HSE06 hybrid DFT gives MnInGaF6 (space group P312) a theoretical minimum direct band gap of 4.74 eV.
HSE06 hybrid DFT gives Fr2YbAgCl6 (space group Fm-3m) a theoretical VBM–CBM gap of 2.61 eV.
r²SCAN+U gives triclinic FeSrF6 (space group P-1, No. 2) a magnetic moment of 0.50 μB per atom.
r2SCAN meta-GGA predicts that Zr8C3N2 (space group C2/m) has a zz component of the N electric-field-gradient tensor in its principal axis system of -0.49 ×10²¹ V/m², an EFG asymmetry (N) of 0.81, a magnitude of CQ(N) of 0.241 MHz and a highest ν_NQR(N) of 0.230 MHz.
r2SCAN meta-GGA gives Pb2SmAl3O8 (space group Pn-3m) an electron DOS mass mde of 1.7 mₑ, a Nc at 300 K of 5.7e+19 cm⁻³, an energy difference between the first and second conduction bands of 0.00 eV, an effective mass of a hole (m*h) of 3.0 mₑ, a mdh* of 6.5 mₑ and a Nv at 300 K of 4.2e+20 cm⁻³.
r²SCAN shifted to the HSE06 gap predicts that CuNiSbS3 (space group P212121) has a theoretical absorption threshold measured from the band-gap energy of 0.21 eV, an absorption threshold for vertical transitions at α = 10 μm⁻¹ of 1.77 eV, an optical absorption coefficient for vertical transitions at a wavelength of 589 nm of 50 per μm and a theoretical maximum power conversion efficiency of a 0.5 μm thick solar cell from direct absorption of 27.7 %.
r2SCAN meta-GGA predicts that rhombohedral Ru3CuO12 (space group R3c, No. 161) has a saturation magnetic polarisation Js of 0.040 T.
r²SCAN+rVV10 predicts that monoclinic Zn2NiSr8 (space group C2/m, No. 12) has a crystal density of 3.12 g/cm^3.
r²SCAN+U+rVV10 gives rhombohedral VTl2KCl6 (space group R-3, No. 148) a zz component of the V electric-field-gradient tensor in its principal axis system of 7.41 ×10²¹ V/m², an EFG asymmetry (V) of 0.00, a magnitude of CQ(V) of 9.31 MHz, a highest ν_NQR(V) of 2.00 MHz, a zz component of the Cl electric-field-gradient tensor in its principal axis system of 7.66 ×10²¹ V/m² and an EFG asymmetry (Cl) of 0.50.
r2SCAN meta-GGA gives tetragonal Ga4PtPd3Ba2 (space group P-4m2, No. 115) an optical absorption per unit volume of a small spherical particle in water between 400 and 700 nm of 30 μm²/μm³ and an optical absorption per unit volume of a small spherical particle in water between 700 and 1350 nm of 4.5 μm²/μm³.
r2SCAN meta-GGA gives tetragonal ZnPd14V (space group P4/mmm, No. 123) a heat of formation of -0.17 eV atom⁻¹.
r²SCAN+U predicts that cubic Cr4Mn3AcO12 (space group Im-3, No. 204) has an electron DOS mass mde of 21 mₑ, a Nc at 300 K of 2.5e+21 cm⁻³, an energy difference from the first conduction band to the next with the same spin of 0.00 eV, an effective mass of a hole (m*h) of 4.0 mₑ, a mdh* of 8.3 mₑ and a Nv at 300 K of 6e+20 cm⁻³.